Calculated properties

elementary step Ru(CH2CHCHCH2)(CO)3* → Ru(CO)3* + CH2CHCHCH2* over Ru(0001) in the presence of 7.5 preadsorbed NH species per nm², periodic surface cell of 1.59 square nanometres | harmonic transition-state theory on rev-vdW-DF2 (remark: this method missed its lab check on clean surfaces' barriers; the layer has a lower arrangement that the search missed; no saddle, and the path may rise further; may be too fast, as any rise to the separated fragments isn't counted) | log₁₀ of the reaction probability per gas-surface collision at 300 °C, without blocking by the layer: 0.0